Calculated properties

amorphous Si3N4 with 4.3 NH2 and 4.3 NH per nm², reaction N-H* + HfCp(NMe2)3 → N-Hf(C5H5)(NMe2)2* + HNMe2 (HfCp(NMe2)3 = (cyclopentadienyl)tris(dimethylamido)hafnium) at a full inhibitor layer of CF3COOH (bound by CF3COOH + NH2* → C2O2F3* + NH3; 3.4 per nm²), 1.16 nm² cell
functional: rev-vdW-DF2//r2SCAN+rVV10
remark: not checked against measurements; its edge-sharing tetrahedra may be unusually reactive; one patch of a glass that a learned potential made; the slab has a lower form
reaction energy (from the separated reactants to the separated products): 0.96 eV

H_i near the Si3N4/Al0.25Ga0.75N interfaces (polar faces of Al0.25Ga0.75N), 1.4 Å into the amorphous Si3N4 from interface 1, the metal face, (0001), of Al0.25Ga0.75N against Si3N4, bonded to 1 N at charge +1, bonded to 1 Si at charge -1
functional: r2SCAN meta-GGA
remark: one site in one model; shallow levels aren't counted; the defect moves or rebonds away from this site
stable charge with the Fermi level at the VBM of Al0.25Ga0.75N: 1 e
stable charge with the Fermi level at the CBM of Al0.25Ga0.75N: -1 e

one Ru atom on free-standing monolayer 1H-WS2 with two S vacancies, one in each face and as close as they can be, where it lands
functional: r2SCAN+rVV10
Bader charge of Ru: 0.07 e
Hirshfeld moment of Ru: 1.82 μB
net spin moment: 2 μB
shortest Ru-W distance: 2.60 Å

formation of NbI4 and CH3I from NbI5 and CH3 via gas-phase abstraction
functional: ωB97M-V//ωB97X-D3(BJ)
remark: this method missed its lab check on transition metals' reaction enthalpies
reaction enthalpy at 298 K: -139.0 kJ/mol
Gibbs energy of reaction at 100 °C and 1 bar: -145.8 kJ/mol
Gibbs energy of reaction at 200 °C and 1 bar: -147.5 kJ/mol
Gibbs energy of reaction at 300 °C and 1 bar: -148.9 kJ/mol
Gibbs energy of reaction at 400 °C and 1 bar: -150.2 kJ/mol

clean ruthenium (0001) surface, reaction [C4H11O3P]* + Ru(tmm)(CO)3 → [C4H11O3P]Ru(tmm)(CO)2* + CO (Ru(tmm)(CO)3 = tricarbonyl(trimethylenemethane)ruthenium) at a full inhibitor layer of butylphosphonic acid (bound by BuPO3H2 → PC4H10O3* + ½ H2; 5.7 per nm²), less one molecule per cell,, 1.57 nm² of surface per supercell
functional: rev-vdW-DF2//r2SCAN+rVV10
remark: not checked against measurements; from a constrained structure, not a true saddle; the reference layer relaxed to a lower form
transition-state energy (relative to the separated reactants): 3.89 eV
activation barrier (from the adsorbed state): 4.25 eV

Ru(Me-amd)2(CO)2 adsorbed on Al-terminated RuAl(100), Me-amd: N,N'-dimethylacetamidinate
functional: rev-vdW-DF2
remark: this method missed its lab check
adsorption energy (negative if bound): -2.19 eV
formation energy (against Ru(s), CH4(g), NH3(g), H2O(g) and H2(g)): 10.96 eV

transition state for the gas-phase ligand-exchange reaction PtCl2(CO)2 + Al(CH3)3 → Pt(CH3)Cl(CO)2 + Al(CH3)2Cl, singlet pathway
functional: ωB97X-D3(BJ)
Pt-Cl distance (breaking bond): 2.45 Å
Pt-Cl Mayer bond order (breaking bond): 0.47
Al-C distance (breaking bond): 2.08 Å
Al-C Mayer bond order (breaking bond): 0.75
Pt-C distance (forming bond): 2.52 Å
Pt-C Mayer bond order (forming bond): 0.24

adsorbate-free Mo(110), reaction Cl* + SiMe3* → SiMe3Cl (ligand's removal by a reducing agent's fragment; following SiMe3Cl → SiMe3* + Cl*; the grafted Si is bonded to three Mo of the surface), slab model with a 1.12 nm² lateral cell
functional: RPBE//r2SCAN+rVV10
remark: not checked against measurements
activation barrier: 1.76 eV
reverse barrier (from the adsorbed products): 0.61 eV
overall barrier (largest rise from any state to a later one, desorption included): 1.76 eV

the gas-phase reaction GeF4 → GeF3 + F
functional: r2SCAN-D4//PBE0-D3(BJ)
bond dissociation enthalpy at 298 K: 505.4 kJ/mol

the gas-phase dissociation MoBr2(CO)4 → MoBr(CO)4 + Br
functional: ωB97M-V//ωB97X-D3(BJ)
remark: not checked against measurements
bond dissociation energy at 0 K: 2.65 eV

La-doped wurtzite Zn0.67Mg0.33O with La on 8.33% of cation sites and charge-compensating vacancies on 4.17% of cation sites, zero pressure, one Zn26Mg16La4O48 SQS
functional: HSE06 hybrid DFT
remark: this method missed its lab check
calculated band gap (counting any defect levels): 3.22 eV

amorphous In-Ga-Zn-O (In:Ga:Zn = 10:1:1), O atom (neighbours In at 2.07 Å (which has 5 O), In at 2.14 Å (6 O), In at 2.15 Å (5 O), In at 2.19 Å (6 O)), no defects, quench #1, broadening = 1 eV, energy calibrated to expt. ZnO peak
functional: LAK with a full core hole on r2SCAN geometries
remark: such values missed their lab check; a learned potential made the glass
onset of the O K-edge absorption (where the cross-section reaches 0.25 Mb): 531.83 eV
centroid of the O K-edge absorption (over 528 to 548 eV): 538.86 eV
peak energy of the O K-edge absorption (1st of 4 peaks): 533.6 eV
peak energy of the O K-edge absorption (2nd of 4 peaks): 535.7 eV
peak energy of the O K-edge absorption (3rd of 4 peaks): 538.1 eV
peak energy of the O K-edge absorption (4th of 4 peaks): 540.9 eV

CHCHCCHO* dissociation to CHCHCCO* + H* at the (111) surface of iridium
functional: rev-vdW-DF2
remark: this method missed its lab check
activation barrier from the adsorbed reactant: 0.69 eV

InGaZnO4 (amorphous, low density, 4.75 g/cm³), O atom (bonded to 2 In and 1 Zn; 3.90 Å from the defect) at an O vacancy (charge 0; the missing O was bonded to 2 In and 1 Ga; nearest metals In at 1.7 Å, Ga at 1.7 Å, In at 1.8 Å, Zn at 3.4 Å and In at 3.8 Å)
functional: HSE06 on r2SCAN geometries
remark: such values missed their lab check; a learned potential made the glass; the sign means little, as η is near 1
quadrupole coupling C_Q of ¹⁷O: -3.56 MHz

clean Mo(110) vs. amorphous InGaZnO4 with 6.9 OH/nm², initial uptake of MoO2Cl2 after the inhibitor aniline (100 Pa; a layer with a one-molecule gap in each cell wherever it stays), precursor gas at 10 Pa
functional: transition-state theory on optB88-vdW//r2SCAN+rVV10 (no better than guessing on published processes)
remark: r2SCAN+rVV10 missed its lab check on sticking probabilities; first steps on ideal surfaces, not a film's selectivity; one patch of a glass that a learned potential made; the limits are for a further step that takes 1 s or no time; the slab has a lower form; this approach missed its lab check on selectivity; uptake on Mo(110) may be too high
lower limit of log10 of the uptake rate on Mo(110) over that on InGaZnO4 (250 °C): 3.7
upper limit of log10 of the uptake rate on Mo(110) over that on InGaZnO4 (250 °C): 12.4

α-In2Se3-type Ga2S3 monolayer, ε_biaxial = -1%, homogeneous +P to −P switching, clamped cell
functional: r2SCAN meta-GGA
remark: not checked against measurements
switching barrier: 95.19 meV per 5-atom cell

HfO2/SiO2 on Si(001), Si atom (bonded to 2 O at 1.62 to 1.65 Å and 2 Si at 2.38 to 2.40 Å; 0.3 Å into the Si from the Si/SiO2 interface at the channel's lower face) in a stack
functional: r2SCAN ΔSCF on HSE06 geometries
remark: atoms' shifts narrowly missed their lab check; one small model of the interface; the frozen core made Si's shifts 12% too large in test molecules
core-level Si 2p binding-energy shift (relative to the mean line inside the Si): 1.85 eV

β-Ga2O3 in C2/m, No. 12, Cu incorporated on the Ga sublattice (Cu_Ga), octahedral Ga site, neutral, 2 unpaired electrons, 1e20 defects/cm³, 300 K, relaxation-time approximation
functional: r2SCAN + T-matrix and Boltzmann transport
remark: this method missed its lab check; leaves out scattering by the defect's spin or reorientation
phonon frequency (below which 50% of the heat is carried): 2.3 THz
phonon mean free path (below which 50% of the heat is carried): 82 nm

Zr-doped wurtzite Al0.75Sc0.25N with Zr on 6.25% of cation sites and charge-compensating vacancies on 2.08% of cation sites, zero external stress, single Al32Sc12Zr3N48 SQS cell, lowest-lying free (unconstrained) switching path found, 48-f.u. cell
functional: r2SCAN+rVV10
remark: not checked against measurements
switching barrier: 53.1 meV per formula unit

P–Ru pair (neutral atoms, isolated), for the lowest state found, signed by the polarity of the ruthenium end
functional: scalar-relativistic r2SCAN
dipole moment (0.5 Å apart): -0.18 D
dipole moment (0.6 Å apart): 0.35 D
dipole moment (0.7 Å apart): 0.59 D
dipole moment (0.8 Å apart): 1.82 D
dipole moment (0.9 Å apart): 3.22 D
dipole moment (1 Å apart): 2.55 D

As-substituted Si3Ge (P-4m2, 3.12% of Ge atoms replaced, dopant density 3.8×10²⁰ cm⁻³), chemically ordered alloy, periodic neutral impurities, r2SCAN lattice of the undoped host, spin-orbit coupling neglected
functional: LAK on r2SCAN geometries
remark: not checked against measurements; the sampled k-points may miss some valleys
Fermi level above the conduction band edge (undoped host with as many electrons in jellium): 0.266 eV

the gas-phase dissociative electron attachment e⁻ + SiOF(OH) → SiO(OH) + F⁻
functional: PBE0-D3(BJ)//ωB97X-D3(BJ)
remark: not checked against measurements
thermochemical threshold energy at 0 K: 2.87 eV

cubic Y2O3 in Ia-3, No. 206, F incorporated on the O sublattice paired with F incorporated on the O sublattice (F_O–F_O), most favourable atomic arrangement for each defect charge
functional: r2SCAN meta-GGA
remark: not checked against measurements
lowest principal value of the elastic dipole (positive if it expands the crystal) (charge 0): 3.5 eV
middle principal value of the elastic dipole (positive if it expands the crystal) (charge 0): 5.1 eV
highest principal value of the elastic dipole (positive if it expands the crystal) (charge 0): 6.0 eV

rutile TiO2, Fe incorporated on the Ti sublattice (Fe_Ti), charge 0, spin 2, about D2h symmetry, nucleus: Ti with 6 O at 1.93 to 1.99 Å, 2.9 Å from the atom with the most spin, mean of 2 alike
functional: r2SCAN on HSE06 geometries
remark: not checked against measurements
quadrupole coupling eQVzz/h of ⁴⁷Ti: -21.8 MHz